Simulation summary

DFT (PBEsol) run on rhombohedral Mg2Sc2Pt3 in R-3m, rhombohedral, +3% (0001) biaxial strain, out-of-plane dimension fixed finished: average DOS within approximately ±0.2 eV of the Fermi level = 0.572 states/eV per atom, energy difference ΔE with respect to the unstrained lattice = 25.58 meV atom⁻¹, average in-plane normal stress (+ tensile, − compressive) = 6.990 GPa
HSEsol run on CdSb2 in P-3m1 finished: average DOS within approximately ±0.2 eV of the Fermi level = 0.342 states/eV per atom, Fermi velocity averaged over the Fermi surface = 9.459 10⁵ m/s
hybrid DFT (HSE06) run on rhombohedral Ru2Te3 in R-3, rhombohedral finished: average DOS within approximately ±0.2 eV of the Fermi level = 0.423 states/eV per atom
DFT (r2SCAN) run on trigonal TaSiGe in P3_112, trigonal, -2.4% uniaxial deformation along [0001], cell otherwise fixed finished: average DOS within approximately ±0.2 eV of the Fermi level = 0.307 states/eV per atom, energy difference ΔE with respect to the unstrained lattice = 13.48 meV atom⁻¹, σ (uniaxial, tension positive) = -12.34 GPa
r2SCAN-L run on monoclinic Ti4Mo3 in C2/m, monoclinic, biaxial ε_∥ = +3%, (100) plane (remark: doubtful: the average over energy may be far from the value at the Fermi level itself, and can even change the other way) finished: average DOS within approximately ±0.2 eV of the Fermi level = 1.351 states/eV per atom
DFT (PBEsol) run on tetragonal Rh5TlAl4 in P4/mmm, tetragonal, shear strain of +2.4% between the [100] and [001] directions finished: average DOS within approximately ±0.2 eV of the Fermi level = 0.268 states/eV per atom, energy difference ΔE with respect to the unstrained lattice = 1.463 meV atom⁻¹, τ_shear = 1.374 GPa
hybrid DFT (HSE06) run on cubic Y3Tl in Pm-3m, cubic, biaxial ε_∥ = -0.75%, (111) plane finished: average DOS within approximately ±0.2 eV of the Fermi level = 1.315 states/eV per atom, Fermi velocity averaged over the Fermi surface = 2.613 10⁵ m/s, energy difference ΔE with respect to the unstrained lattice = 1.038 meV atom⁻¹, average in-plane normal stress (+ tensile, − compressive) = -0.669 GPa
LAK run on tetragonal SrNbPO2 in P4/mmm, tetragonal finished: average DOS within approximately ±0.2 eV of the Fermi level = 0.053 states/eV per atom
DFT (PBEsol) run on orthorhombic In3As2Sb in Immm, orthorhombic, biaxial ε_∥ = +2%, (001) plane finished: average DOS within approximately ±0.2 eV of the Fermi level = 0.570 states/eV per atom, energy difference ΔE with respect to the unstrained lattice = 4.713 meV atom⁻¹, average in-plane normal stress (+ tensile, − compressive) = 1.537 GPa
DFT (r2SCAN) run on tetragonal LaNiO2 in P4/mmm, tetragonal, +0.8% [001] uniaxial strain finished: average DOS within approximately ±0.2 eV of the Fermi level = 0.123 states/eV per atom, near-E_F spin polarization = 63.53 %, largest local magnetic moment (spin contribution) = 0.933 μB, energy difference ΔE with respect to the unstrained lattice = 0.618 meV atom⁻¹, σ (uniaxial, tension positive) = 1.733 GPa
DFT (PBEsol) run on tetragonal Ru2CoPtNi2 in P4mm, tetragonal finished: average DOS within approximately ±0.2 eV of the Fermi level = 1.276 states/eV per atom, near-E_F spin polarization = -12.66 %, largest local magnetic moment (spin contribution) = 0.919 μB, MAE per atom (> 0 for easy axis) = 0.012 meV atom⁻¹, K_u = 0.164 MJ/m³, orbital magnetic moment μ_L of the most magnetic species = 0.034 μB
DFT (PBEsol) run on TiZrCN in R3m finished: average DOS within approximately ±0.2 eV of the Fermi level = 0.300 states/eV per atom, Fermi velocity averaged over the Fermi surface = 6.635 10⁵ m/s
DFT (PBEsol) run on VMn2Ge in P4/mmm, +2.4% biaxial strain in the (100) plane, other dimensions held finished: average DOS within approximately ±0.2 eV of the Fermi level = 0.739 states/eV per atom, Fermi velocity averaged over the Fermi surface = 2.208 10⁵ m/s, near-E_F spin polarization = -82.37 %, largest local magnetic moment (spin contribution) = 0.781 μB, energy difference ΔE with respect to the unstrained lattice = 20.93 meV atom⁻¹, average in-plane normal stress (+ tensile, − compressive) = 11.61 GPa
DFT (PBEsol) run on AuNi2InSn4 in P-3m1 finished: average DOS within approximately ±0.2 eV of the Fermi level = 0.410 states/eV per atom
DFT (PBEsol) run on Ru4ZnGa5 in P4/mmm finished: average DOS within approximately ±0.2 eV of the Fermi level = 0.578 states/eV per atom, elastic modulus C11 = 266.7 GPa, elastic modulus C12 = 153.5 GPa, elastic modulus C13 = 134.0 GPa, elastic modulus C33 = 292.3 GPa
DFT (r2SCAN) run on cubic NbAu2Zn in Fm-3m, cubic, cell parameters taken from NbRh2Zn finished: average DOS within approximately ±0.2 eV of the Fermi level = 0.493 states/eV per atom, Fermi velocity averaged over the Fermi surface = 5.017 10⁵ m/s
optB88-vdW run on rhombohedral Pt in R-3m, rhombohedral finished: average DOS within approximately ±0.2 eV of the Fermi level = 1.804 states/eV per atom, Fermi velocity averaged over the Fermi surface = 3.606 10⁵ m/s
r2SCAN+D3(BJ) run on trigonal Ti3S5Te in P31m, trigonal finished: average DOS within approximately ±0.2 eV of the Fermi level = 0.147 states/eV per atom, modulus of rigidity (Hill average) = 26.00 GPa, isotropic Young's modulus in the Voigt–Reuss–Hill (VRH) scheme = 62.82 GPa, elastic modulus C11 = 128.1 GPa, elastic modulus C12 = 24.78 GPa, elastic modulus C13 = 10.00 GPa
MS0 run on orthorhombic Sn5Pb3Si2 in Imm2, orthorhombic finished: average DOS within approximately ±0.2 eV of the Fermi level = 0.123 states/eV per atom
hybrid DFT (HSE06) run on monoclinic ordered Ga2S2Se0.5Te0.5 in C2/m, monoclinic, 3 GPa finished: average DOS within approximately ±0.2 eV of the Fermi level = 0.317 states/eV per atom
PBEsol+SOC run on tetragonal Np2Rh2Sn in P4/mbm, tetragonal finished: average DOS within approximately ±0.2 eV of the Fermi level = 2.297 states/eV per atom, largest local magnetic moment (spin contribution) = 2.782 μB, largest absolute orbital contribution to an atom's magnetic moment = 2.722 μB
rMS-RPBEl run on rhombohedral Zr2IrRu3 in R-3m, rhombohedral, biaxial ε_∥ = -0.75%, (0001) plane (remark: doubtful: the average over energy may be far from the value at the Fermi level itself, and can even change the other way) finished: average DOS within approximately ±0.2 eV of the Fermi level = 1.068 states/eV per atom
AM05 run on orthorhombic V2FeIr3 in Cmmm, orthorhombic (remark: doubtful) finished: average DOS within approximately ±0.2 eV of the Fermi level = 0.775 states/eV per atom, near-E_F spin polarization = -25.57 %, largest local magnetic moment (spin contribution) = 1.879 μB
r2SCAN-L run on tetragonal AlAg5Zn2 in I4/mmm, tetragonal, cell parameters taken from MgAg5Zn2 (remark: doubtful: the k-mesh, or the interpolation on it, may be too coarse) finished: average DOS within approximately ±0.2 eV of the Fermi level = 0.235 states/eV per atom
DFT (r2SCAN) run on cubic V3Fe in Pm-3n, cubic (remark: doubtful) finished: average DOS within approximately ±0.2 eV of the Fermi level = 0.730 states/eV per atom
DFT (PBEsol) run on IrPtGe2Si2 in R-3m, on the lattice of IrNiGe2Si2 finished: average DOS within approximately ±0.2 eV of the Fermi level = 0.200 states/eV per atom
hybrid DFT (HSE06) run on orthorhombic Ni2PtAl5 in Imm2, orthorhombic finished: average DOS within approximately ±0.2 eV of the Fermi level = 0.247 states/eV per atom
HISS+SOC run on tetragonal ordered LaNiSn0.5Si0.5As in P4mm, tetragonal, +1% (001) biaxial strain, out-of-plane dimension fixed finished: average DOS within approximately ±0.2 eV of the Fermi level = 0.432 states/eV per atom
DFT (PBEsol) run on tetragonal FeRu3 in I4/mmm, tetragonal (remark: not the ground state) finished: average DOS within approximately ±0.2 eV of the Fermi level = 1.232 states/eV per atom, Fermi velocity averaged over the Fermi surface = 4.355 10⁵ m/s, near-E_F spin polarization = -5.58 %, modulus of rigidity (Hill average) = 173.2 GPa, isotropic Young's modulus in the Voigt–Reuss–Hill (VRH) scheme = 429.4 GPa, elastic modulus C11 = 454.4 GPa
DFT (PBEsol) run on hexagonal CoCN2 in P6_3/mmc, hexagonal finished: average DOS within approximately ±0.2 eV of the Fermi level = 0.359 states/eV per atom, modulus of rigidity (Hill average) = 72.15 GPa, isotropic Young's modulus in the Voigt–Reuss–Hill (VRH) scheme = 192.2 GPa, elastic modulus C11 = 230.4 GPa, elastic modulus C12 = 99.64 GPa, elastic modulus C13 = 172.4 GPa
rVV10 run on rhombohedral AsTe2 in R-3m, rhombohedral, cell parameters taken from AsSe2 finished: average DOS within approximately ±0.2 eV of the Fermi level = 0.559 states/eV per atom
hybrid DFT (HSE06) run on Ti2ZnGa in P4/mmm, +3.6% biaxial strain in the (001) plane, other dimensions held finished: average DOS within approximately ±0.2 eV of the Fermi level = 0.492 states/eV per atom